According to r²SCAN, Ga3AgCa (No. 119) has a resistivity times mean free path, ρλ (along c) of 12.11 10⁻¹⁶ Ω m².